Calculations on a Ga atom (bonded to 4 O; 3.95 Å from the defect) at an O vacancy holding one H (charge -1; as H on metal; the missing O was bonded to 3 Ga; nearest metals In at 1.6 Å, Zn at 1.7 Å, In at 2.6 Å, Ga at 2.7 Å and Zn at 3.9 Å) in amorphous oxide with a metal composition of In:Ga:Zn = 1:2:1 with HSE06 on r2SCAN geometries (remark: such values missed their lab check; a learned potential made the glass; metals trap two of the electrons, and in HSE06 such forms are almost never as stable as charge +1) yield a quadrupole interaction constant C_Q of the ⁷¹Ga nucleus of -8.7 MHz.
With LAK on r2SCAN geometries, we obtain for a Ga atom (bonded to 4 O; 3.30 Å from the defect) at an O vacancy (charge +2; the missing O was bonded to 2 In and 1 Ga; nearest metals Ga at 2.1 Å, In at 2.5 Å, In at 2.5 Å, Ga at 2.6 Å and Ga at 3.3 Å) in a-InGaZnO4 (remark: such values missed their lab check; a learned potential made the glass) a quadrupole interaction constant C_Q of the ⁷¹Ga nucleus of -20.6 MHz.
With r2SCAN meta-GGA, we obtain for a Ga atom (bonded to 4 O at 1.82 to 1.89 Å) (the 2nd highest in coupling of 3 such) in amorphous GaZnO_x (Ga/Zn = 1/1) (melt-quench model no. 1, without defects) (remark: such values missed their lab check; a learned potential made the glass) a quadrupole interaction constant C_Q of the ⁷¹Ga nucleus of -15.3 MHz and a η (EFG) of 0.09.
Calculations on a Ga atom (bonded to 4 O; 2.42 Å from the defect) (the higher in coupling of 2 such) at interstitial H (charge -1; as a hydroxyl; nearest metals Ga at 2.4 Å, Ga at 2.4 Å, Ga at 2.4 Å, Ga at 2.5 Å and Ga at 2.8 Å) in amorphous oxide with a metal composition of In:Ga:Zn = 1:4:1 with LAK on r2SCAN geometries (remark: such values missed their lab check; a learned potential made the glass; it may ionize in a larger cell; metals trap two of the electrons, and in HSE06 such forms are almost never as stable as charge +1) yield a quadrupole interaction constant C_Q of the ⁷¹Ga nucleus of 6.2 MHz.
With LAK on r2SCAN geometries, we obtain for a Ga atom (bonded to 5 O at 1.86 to 2.14 Å) in amorphous oxide with a metal composition of In:Ga:Zn = 5:1:6 (melt-quench model no. 2, without defects) (remark: such values missed their lab check; a learned potential made the glass) a quadrupole interaction constant C_Q of the ⁷¹Ga nucleus of -22.8 MHz.
With r2SCAN meta-GGA, we obtain for a Ga atom (neighbours O at 1.83, 1.84 and 1.85 Å; H at 1.61 Å; nearest metal Ga at 2.91 Å; 1.61 Å from the defect) at an O vacancy holding one H (charge +1; as H on metal; the missing O was bonded to 3 Ga; nearest metals Ga at 1.7 Å, Ga at 1.9 Å, Ga at 2.1 Å, Ga at 3.3 Å and Ga at 3.4 Å) in amorphous Ga2O3 (remark: such values missed their lab check; a learned potential made the glass) a quadrupole interaction constant C_Q of the ⁷¹Ga nucleus of 6.6 MHz and a η (EFG) of 0.46.
Calculations on a Ga atom (bonded to 4 O; 3.96 Å from the defect) at an O vacancy holding one H (charge +1; as H on metal; the missing O was bonded to 4 Zn; nearest metals Zn at 1.8 Å, Zn at 2.0 Å, Zn at 2.5 Å, Zn at 3.0 Å and Ga at 3.0 Å) in amorphous GaZnO_x (Ga/Zn = 1/2) with r2SCAN meta-GGA (remark: such values missed their lab check; a learned potential made the glass) yield a quadrupole interaction constant C_Q of the ⁷¹Ga nucleus of 25.6 MHz and a η (EFG) of 0.73.
With LAK on r2SCAN geometries, we obtain for a Ga atom (bonded to 5 O; 3.85 Å from the defect) at interstitial H (charge -1; as a hydroxyl; nearest metals Ga at 2.5 Å, Ga at 2.5 Å, Zn at 2.6 Å, Zn at 2.7 Å and Ga at 3.1 Å) in amorphous GaZnO_x (Ga/Zn = 2/1) (remark: such values missed their lab check; a learned potential made the glass; metals trap two of the electrons, and in HSE06 such forms are almost never as stable as charge +1; includes a lasting rearrangement of the glass) a quadrupole interaction constant C_Q of the ⁷¹Ga nucleus of 14.8 MHz.
Calculations on a Ga atom (bonded to 4 O; 3.26 Å from the defect) at an O vacancy holding one H (charge +1; as H on metal; the missing O was bonded to 2 In and 1 Ga; nearest metals Ga at 1.8 Å, In at 2.1 Å, In at 2.2 Å, Ga at 3.1 Å and Ga at 3.2 Å) in amorphous oxide with a metal composition of In:Ga:Zn = 1:3:2 with r2SCAN meta-GGA (remark: such values missed their lab check; a learned potential made the glass) yield a quadrupole interaction constant C_Q of the ⁷¹Ga nucleus of 20.9 MHz and a η (EFG) of 0.65.
With r2SCAN meta-GGA, we obtain for a Ga atom (bonded to 4 O at 1.78 to 1.91 Å) in amorphous oxide with a metal composition of In:Ga:Zn = 4:2:3 (melt-quench model no. 5, without defects) (remark: such values missed their lab check; a learned potential made the glass; the sign means little, as η is near 1) a quadrupole interaction constant C_Q of the ⁷¹Ga nucleus of -23.2 MHz and a η (EFG) of 0.93.
With r2SCAN meta-GGA, we obtain for a Ga atom (with a share of the trapped electrons; neighbours O at 1.86, 1.88 and 1.93 Å; nearest metal Zn at 2.65 Å; 1.47 Å from the defect) at an O vacancy (charge 0; the missing O was bonded to 1 Ga and 2 Zn; nearest metals Ga at 1.5 Å, Zn at 1.7 Å, Zn at 1.7 Å, Zn at 3.4 Å and Zn at 3.4 Å) in amorphous In-Ga-Zn oxide (In:Ga:Zn = 1:1:4) (remark: such values missed their lab check; a learned potential made the glass) a quadrupole interaction constant C_Q of the ⁷¹Ga nucleus of -11.8 MHz and a η (EFG) of 0.75.
With LAK on r2SCAN geometries, we obtain for a Ga atom (bonded to 4 O; 3.94 Å from the defect) at an O vacancy holding two H (charge +2; as one H on metal and a hydroxyl; the missing O was bonded to 4 Ga; nearest metals Ga at 1.8 Å, Ga at 2.0 Å, Ga at 2.2 Å, Ga at 2.2 Å and Ga at 3.3 Å) in amorphous In-Ga oxide (In:Ga = 1:2) (remark: such values missed their lab check; a learned potential made the glass) a quadrupole interaction constant C_Q of the ⁷¹Ga nucleus of -15.6 MHz.
Calculations on a Ga atom (bonded to 4 O; 3.09 Å from the defect) at an O vacancy (charge 0; the missing O was bonded to 2 In and 2 Ga; nearest metals In at 2.0 Å, In at 2.0 Å, Ga at 2.1 Å, Ga at 2.5 Å and Ga at 3.1 Å) in amorphous InGaO_x (In/Ga = 1/5) with HSE06 on r2SCAN geometries (remark: such values missed their lab check; a learned potential made the glass) yield a quadrupole interaction constant C_Q of the ⁷¹Ga nucleus of -4.8 MHz.
With HSE06 on r2SCAN geometries, we obtain for a Ga atom (bonded to 4 O at 1.83 to 1.94 Å) in amorphous oxide with a metal composition of In:Ga:Zn = 2:2:1 (melt-quench model no. 7, without defects) (remark: such values missed their lab check; a learned potential made the glass) a quadrupole interaction constant C_Q of the ⁷¹Ga nucleus of 20.6 MHz.
Calculations on a Ga atom (neighbours O at 1.81, 1.82 and 1.88 Å; H at 1.66 Å; nearest metal Ga at 3.01 Å; 1.66 Å from the defect) at an O vacancy holding two H (charge +2; as one H on metal and a hydroxyl; the missing O was bonded to 2 In and 1 Ga; nearest metals Ga at 1.9 Å, In at 2.3 Å, In at 2.3 Å, Ga at 3.6 Å and In at 3.7 Å) in amorphous InGaO_x (In/Ga = 1/1) with LAK on r2SCAN geometries (remark: such values missed their lab check; a learned potential made the glass) yield a quadrupole interaction constant C_Q of the ⁷¹Ga nucleus of -15.6 MHz and a η (EFG) of 0.50.
Calculations on a Ga atom (bonded to 4 O at 1.81 to 1.93 Å) in amorphous oxide with a metal composition of In:Ga:Zn = 3:1:2 (melt-quench model no. 3, without defects) with r2SCAN with semicore states (remark: such values missed their lab check; a learned potential made the glass; the sign means little, as η is near 1) yield a quadrupole interaction constant C_Q of the ⁷¹Ga nucleus of -15.8 MHz.
With r2SCAN meta-GGA, we obtain for a Ga atom (with a share of the trapped electrons; neighbours O at 1.82, 1.85 and 1.91 Å; nearest metal Zn at 2.59 Å; 1.65 Å from the defect) at an O vacancy (charge 0; the missing O was bonded to 2 Ga and 2 Zn; nearest metals Ga at 1.4 Å, Ga at 1.6 Å, Zn at 2.1 Å, Zn at 2.5 Å and Zn at 3.3 Å) in amorphous oxide with a metal composition of In:Ga:Zn = 1:3:6 (remark: such values missed their lab check; a learned potential made the glass) a quadrupole interaction constant C_Q of the ⁷¹Ga nucleus of 15.4 MHz and a η (EFG) of 0.12.
With r2SCAN meta-GGA, we obtain for a Ga atom (bonded to 4 O; 3.94 Å from the defect) at interstitial H (charge +1; as a hydroxyl; nearest metals Ga at 2.5 Å, Ga at 2.5 Å, Zn at 2.6 Å, Zn at 2.9 Å and Ga at 3.1 Å) in amorphous GaZnO_x (Ga/Zn = 5/1) (remark: such values missed their lab check; a learned potential made the glass) a quadrupole interaction constant C_Q of the ⁷¹Ga nucleus of 10.4 MHz and a η (EFG) of 0.65.
With HSE06 on r2SCAN geometries, we obtain for a Ga atom (neighbours O at 1.88, 1.92, 1.96 and 1.97 Å; H at 1.86 Å; nearest metal In at 3.01 Å; 1.86 Å from the defect) at an O vacancy holding one H (charge +1; as H on metal; the missing O was bonded to 3 In and 1 Ga; nearest metals Ga at 2.0 Å, In at 2.3 Å, In at 2.4 Å, In at 2.5 Å and In at 2.9 Å) in amorphous oxide with a metal composition of In:Ga:Zn = 3:1:1 (remark: such values missed their lab check; a learned potential made the glass; the sign means little, as η is near 1) a quadrupole interaction constant C_Q of the ⁷¹Ga nucleus of -14.2 MHz and a η (EFG) of 0.92.
With LAK on r2SCAN geometries, we obtain for a Ga atom (bonded to 4 O; 2.89 Å from the defect) at an O vacancy holding one H (charge +1; as H on metal; the missing O was bonded to 1 In and 2 Ga; nearest metals Ga at 1.8 Å, In at 2.2 Å, Ga at 2.9 Å, Ga at 3.4 Å and Ga at 3.6 Å) in amorphous In-Ga-Zn oxide (In:Ga:Zn = 2:3:1) (remark: such values missed their lab check; a learned potential made the glass; includes a lasting rearrangement of the glass) a quadrupole interaction constant C_Q of the ⁷¹Ga nucleus of -14.1 MHz.
Calculations on a Ga atom (bonded to 4 O; to 5 O without the defect; 1.76 Å from the defect) at an O vacancy (charge 0; the missing O was bonded to 1 In, 1 Ga and 2 Zn; nearest metals Zn at 1.6 Å, Ga at 1.8 Å, Zn at 1.8 Å, In at 2.9 Å and Zn at 3.4 Å) in amorphous In-Ga-Zn oxide (In:Ga:Zn = 2:1:2) with r2SCAN meta-GGA (remark: such values missed their lab check; a learned potential made the glass) yield a quadrupole interaction constant C_Q of the ⁷¹Ga nucleus of 16.3 MHz and a η (EFG) of 0.41.